Pb4MgSe5 (space group R3m)
functional: SCAN+rVV10
remark: doubtful: it includes the strain energy of another functional's geometry
enthalpy of formation: -0.54 eV per atom